compound  symmetry  functional  total magnetic moment per atom [μB/atom]
rhombohedral Ru3U2Si  R-3m  GGA-PBE  0.2